DFT-r2SCAN run on InV3O9 (space group C2/c) finished: splitting of the top two valence bands = 0.00 eV
r2SCAN+rVV10 run on C14H14N2O2S2 (space group P-1, no. 2) finished: splitting of the top two valence bands = 0.00 eV